Computed values

Crystal & Symmetry & Case & Theory & Lattice constant c [Å] & Density [g/cm³] & Mean distance to the nearest neighbour [Å] & Shortest distance from Bi to its first shell of neighbours [Å] & Longest distance from Bi to its first shell of neighbours [Å] & Strain normal to the (10-10) plane [%] \\
\hline
TlPtBiO6 & P312 & +1.6% biaxial strain in the (10-10) plane & DFT-r2SCAN & 4.738 & 9.637 & 2.053 & 2.133 & 2.149 & -1.345 \\